TaVC2 (space group P6_3mc)
functional: DFT-LDA
density of states within about 0.2 eV of the Fermi level: 0.584 states/eV per atom

polar orthorhombic hafnium(IV) oxide (space group Pca2_1)
functional: GGA-PBE
remark: doubtful: it includes the strain energy of another functional's geometry
energy relative to the P42/nmc structure: -23.81 meV/atom

high-temperature clinoenstatite (magnesium metasilicate) (space group C2/c)
functional: HSE06@PBE
theoretical smallest direct gap: 6.899 eV
measured: MgSiO3 (enstatite, Pbca): band gap = 8.8 eV (300 K, normal-incidence specular reflectance)

B13C2 (space group R-3m), at 8 GPa
functional: r²SCAN
lattice constant a: 5.592 Å
lattice constant c: 11.94 Å
density: 2.536 g/cm³
mean distance to the nearest neighbour: 1.614 Å
mean distance from the C site to its 4 nearest neighbours: 1.548 Å
measured: B13C2 (R-3m) at ambient pressure: a = 5.67, c = 12.19 Å; B6.5C (alloy, R-3m) at ambient pressure: density = 2.44 g/cm³ (X-ray)

eta-AuSn4 (space group Ccce), -1.2% isotropic strain within the (100) plane
functional: PET-MAD-S 1.6 (machine-learned potential)
energy relative to the unstrained cell: 2.049 meV/atom
mean in-plane stress, positive in tension: -1.046 GPa

Hf7ZrN8 (space group P-6m2)
functional: GGA-PBEsol
energy of formation: -1.9 eV per atom

V3B4 (space group Immm)
functional: DFT-LDA
density of states within about 0.2 eV of the Fermi level: 0.414 states/eV per atom

Ti4Al2CN (space group P-3m1), -3.6% isotropic strain within the (10-10) plane
functional: GGA-PBEsol
lattice constant c: 13.07 Å
density: 4.484 g/cm³
mean distance to the nearest neighbour: 2.215 Å
shortest distance from C to its first shell of neighbours: 2.048 Å
longest distance from C to its first shell of neighbours: 2.093 Å
strain normal to the (10-10) plane: 2.017 %
measured: unstrained Ti2AlC0.5N0.5 (alloy, hexagonal, P63/mmc): density = 4.2 g/cm³ (polycrystal, experimental density)

Sr2OsGeO6 (space group Fm-3m)
functional: r²SCAN
density of states within about 0.2 eV of the Fermi level: 0.339 states/eV per atom
spin polarisation near the Fermi level: -98.13 %
largest spin moment on one atom: 1.419 μB

Ca2HfRuO6 (space group P4/mmm)
functional: HSEsol
theoretical band gap: 0.0 eV

Pt3Fe (space group C2/m)
functional: GGA-PBEsol
density of states within about 0.2 eV of the Fermi level: 1.075 states/eV per atom
mean Fermi velocity: 3.465 10⁵ m/s
spin polarisation near the Fermi level: -22.69 %
largest spin moment on one atom: 3.040 μB
measured: Pt3Fe (Pm-3m): ordered moment = 3.3 μB (for Fe)

Mo3Mn3Sn2 (space group Pm)
functional: MACE-MPA-0 (machine-learned potential)
bulk modulus: 113 GPa

CaZn3O4 (space group I-42m), ε_[100] = +0.5%, uniaxial
functional: GGA-PBEsol
volume: 13 Å³ per atom

SnSSe (space group C2)
functional: r²SCAN
lattice constant a: 12.97 Å
lattice constant b: 7.548 Å
lattice constant c: 7.554 Å
density: 5.002 g/cm³
mean distance to the nearest neighbour: 2.628 Å
β of the conventional cell: 124.4 °

AgLiCl2 (space group R-3m), ε_[0001] = +0.5%, uniaxial
functional: MACE-MPA-0+D3(BJ) (machine-learned potential)
remark: without LO-TO splitting
top optical phonon: 291 cm⁻¹

Na2Li2OSe (space group R3m), at the lattice parameters of Na2Li2OTe
functional: GGA-PBEsol
mean distance to the nearest neighbour: 2.335 Å
mean distance from the Se site to its 8 nearest neighbours: 2.799 Å